PET-OMAD-S (machine-learned potential) predicts that a neutral Al vacancy in Hf5Al2C3 (R-3m) (30-atom cell, from the pure elements) has a formation energy E_f of 2.26 eV.

r2SCAN+rVV10 gives neutral Cd_Sr in Na2SrCdSb2 (Pmc21, no. 26) (24-atom cell, from the pure elements) (remark: doubtful: it includes the strain energy of another functional's geometry) a formation energy E_f of 2.82 eV.

DFT-PBE predicts that neutral V_C in zinc-blende TiC (32-atom cell, Ti-rich) (remark: doubtful: it includes the strain energy of another functional's geometry) has a formation energy E_f of 0.11 eV.

DFT-PBE gives neutral V_W (next to 6 Mo and 2 W) in ordered W0.375Mo0.625 (Pmmm, no. 47) (32-atom cell, W-rich) (remark: doubtful) a formation energy E_f of 3.03 eV.

DFT-PBEsol predicts that neutral Ge_Te in ordered GeS0.5Te0.5 (Pm, no. 6) (32-atom cell, from the pure elements) (remark: doubtful) has a formation energy E_f of 1.01 eV.

SevenNet-0 (machine-learned potential) predicts that neutral V_Nb in delta-NbH2 (24-atom cell, Nb-rich) has a formation energy E_f of 1.33 eV.

rVV10 gives neutral S_i in NbWSSe3 (P3m1, no. 156) (24-atom cell, from the pure elements) (remark: doubtful: it includes the strain energy of another functional's geometry) a formation energy E_f of 2.66 eV.

PBE+D3(BJ) gives neutral V_S (site 1 of 4) in ordered W0.25Mo0.75S2 (Pmm2, no. 25) (24-atom cell, from the pure elements) a formation energy E_f of 3.32 eV.

PET-OMAD-S (machine-learned potential) gives a neutral Te vacancy (site 1 of 5) in CuSb2AlTe5 (P3m1) (36-atom cell, from the pure elements) (remark: doubtful: it includes the strain energy of another functional's geometry) a formation energy E_f of 2.00 eV.

DFT-PBE gives neutral V_Ta in ordered Ta0.5Nb0.5N (Amm2, no. 38) (under +3% of biaxial strain in the (11-20) plane, 32-atom cell, from the pure elements) a formation energy E_f of 1.90 eV.

vdW-DF-cx predicts that neutral C_i in TaGe2 (P3212, no. 153) (27-atom cell, Ta-rich) (remark: doubtful: it includes the strain energy of another functional's geometry) has a formation energy E_f of 3.58 eV.

DFT-PBE predicts that neutral V_As (site 1 of 3) in ordered GaAs0.6Sb0.4 (Cm, no. 8) (30-atom cell, from the pure elements) has a formation energy E_f of 2.88 eV.

DFT-r2SCAN gives neutral V_Hg (site 2 of 3) in ordered Cd0.5Hg0.5Te (Cm, no. 8) (36-atom cell, from the pure elements) (remark: doubtful) a formation energy E_f of 1.76 eV.

DFT-PBEsol gives neutral V_K in KCd4P3 (R-3m, no. 166) (under -3% of biaxial strain in the (0001) plane, 32-atom cell, from the pure elements) a formation energy E_f of 1.91 eV.

DFT-PBEsol gives neutral V_F in Y3Si2F (P-4m2, no. 115) (24-atom cell, from the pure elements) a formation energy E_f of 4.75 eV.

MACE-MPA-0 (machine-learned potential) predicts that neutral V_Cl in Cs2PdCl4 (P4/mmm, no. 123) (28-atom cell, from the pure elements) has a formation energy E_f of 2.30 eV.

DFT-r2SCAN predicts that a neutral Ti vacancy in TiMoN2 (P-6m2) (36-atom cell, from the pure elements) (remark: doubtful: it includes the strain energy of another functional's geometry) has a formation energy E_f of 2.22 eV.

DFT-PBEsol predicts that neutral V_Mg (site 3 of 3) in Mg6ZnO7 (C2/m, no. 12) (42-atom cell, from the pure elements) has a formation energy E_f of 7.81 eV.

DFT (LDA) predicts that neutral V_Ge (site 1 of 2) in Si7C5Ge2 (P1, no. 1) (28-atom cell, from the pure elements) (remark: doubtful: it includes the strain energy of another functional's geometry) has a formation energy E_f of 1.32 eV.

r2SCAN+rVV10 gives a neutral He interstitial in Nb2WMoSe8 (Pmm2) (24-atom cell, from the pure elements) (remark: doubtful: it includes the strain energy of another functional's geometry) a formation energy E_f of 0.58 eV.

MACE-MPA-0 (machine-learned potential) predicts that neutral V_B in AlBN2 (R3m, no. 160) (28-atom cell, from the pure elements) has a formation energy E_f of 3.94 eV.

DFT-PBE predicts that neutral O_i in KInS2 (R-3m, no. 166) (28-atom cell, from the pure elements) has a formation energy E_f of -1.01 eV.

r2SCAN+D3(BJ) predicts that neutral V_C in Nb3CN2 (P-6m2, no. 187) (24-atom cell, from the pure elements) has a formation energy E_f of 2.15 eV.

MACE-MPA-0 (machine-learned potential) gives a neutral Al vacancy (site 4 of 4) in Al4As3Sb (Cm) (under +1.2% of biaxial strain in the (10-10) plane (on the ordered crystal's own axes), 32-atom cell, from the pure elements) a formation energy E_f of 2.38 eV.